Computed values

van der Waals heterostructure of monolayer SnS2 on polar monolayer Ga2Se3 (α-In2Se3 structure), 1×1 on 1×1 supercell, polar layer strained to match, polarization pointing away from SnS2, which sits on the sixfold-coordinated side; r²SCAN+rVV10 (remark: not checked against measurements); theoretical band gap Eg 1.0 eV
Hf0.5Zr0.5O2, tetragonal, S.G. P42/nmc, cation sites 12.5% Gd and 12.5% Nb, fully relaxed, single Hf12Zr12Gd4Nb4O64 SQS; r²SCAN+rVV10 (remark: not checked against measurements; 4f levels left out); theoretical band gap Eg (counting any defect levels) 3.7 eV
Sm-doped polar orthorhombic ZrO2 (Pca2₁) with Sm on 18.8% of cation sites and charge-compensating vacancies on 4.69% of O sites, fully relaxed, single Zr26Sm6O61 SQS; HSE06 on r²SCAN+rVV10 geometries (remark: not checked against measurements; the polar phase is strongly distorted; 4f levels left out); theoretical band gap Eg (counting any defect levels) 5.1 eV
tetragonal (P42/nmc) HfO2 co-doped with Y on 12.5% and Ge on 6.25% of the cation sites, with compensating vacancies on 3.12% of the O sites, fully relaxed, single Hf26Y4Ge2O62 SQS; r²SCAN (remark: not checked against measurements; the tetragonal cell is distorted, and is tetragonal only on average); theoretical band gap Eg (counting any defect levels) 4.9 eV
HfO2 in the tetragonal P42/nmc structure with Er replacing 6.25% of the cations, charge-balanced by vacancies on 1.56% of the O sites, fully relaxed, single Hf30Er2O63 SQS; r²SCAN (remark: not checked against measurements; the tetragonal cell has distorted in this method; 4f levels left out); theoretical band gap Eg (counting any defect levels) 5.0 eV
wurtzite GaN with 4.17% Li and 8.33% Zr on the cation sublattice, fully relaxed, single Ga42Zr4Li2N48 SQS; HSE06 on r²SCAN+rVV10 geometries (remark: this method missed its lab check); theoretical band gap Eg (counting any defect levels) 2.8 eV
wurtzite AlN doped with 33.3% Sc on the cation sites, (0001) film, εxx = εyy = +1%, single SQS cell (Al32Sc16N48), lowest unconstrained switching pathway found, 48 f.u. switched; HSE06 on r²SCAN+rVV10 geometries; theoretical band gap Eg (at the transition state) 4.0 eV
rock salt Al0.67Sc0.33N with Si on 6.25% of the cation sites and compensating vacancies on 2.08% of the cation sites, stress-free, one quasi-random Al28Sc16Si3N48 cell; HSE06 on r²SCAN+rVV10 geometries (remark: this method missed its lab check); theoretical band gap Eg (counting any defect levels) 2.5 eV
P42/nmc-phase HfO2 whose cation sites are 12.5% Nb and whose anion sites are 6.25% N, fully relaxed, single Hf28Nb4O60N4 SQS; HSE06 on r²SCAN+rVV10 geometries (remark: not checked against measurements); theoretical band gap Eg (counting any defect levels) 4.4 eV
ZrO2, tetragonal, S.G. P42/nmc, cation sites 3.12% Ca and 6.25% Ta, fully relaxed, single Zr29Ta2CaO64 SQS; HSE06 on r²SCAN+rVV10 geometries (remark: not checked against measurements); theoretical band gap Eg (counting any defect levels) 5.5 eV
bilayer of MoSSe (Se-Mo-S from the bottom) on MoSSe (S-Mo-Se from the bottom) in AbA BaB stacking, stacking written from the bottom layer up, anion sites capitalized; rev-vdW-DF2 with spin-orbit coupling (remark: not checked against measurements); theoretical band gap Eg 1.2 eV
Zn-doped m-Hf0.5Zr0.5O2 (P21/c), 3.12 cat% Zn, with 1.56% compensating O vacancies, on a (111) polar-phase template at -2% epitaxial strain, in its own energetically favored orientation, one Zr16Hf15ZnO63 quasirandom configuration; r²SCAN+rVV10 (remark: not checked against measurements; the monoclinic phase is strongly distorted); theoretical band gap Eg (counting any defect levels) 4.2 eV